optB88-vdW on rev-vdW-DF2 geometries gives an ordered monolayer of the alcohol C4H10O (R-OH → RO* + H*, R = butyl, H* on a surface anion) on clean (101) facet of anatase-phase TiO2 (3.45 molecules per nm², 2 per cell) (remark: this kind of calculation missed its lab check; such changes were mostly too negative; protons moved, so the layer isn't quite the equation's product) a vacuum level shift ΔE_vac on coating, excluding band bending of -1.73 eV.
rev-vdW-DF2 predicts that an ordered monolayer of the amine C8H19N (R-NH2 → RNH2*, R = octyl) on clean monoclinic HfO2(-111) (2.29 molecules per nm², 1 per cell) (remark: this kind of calculation missed its lab check; such changes were mostly too negative) has a vacuum level shift ΔE_vac on coating, excluding band bending of -1.51 eV.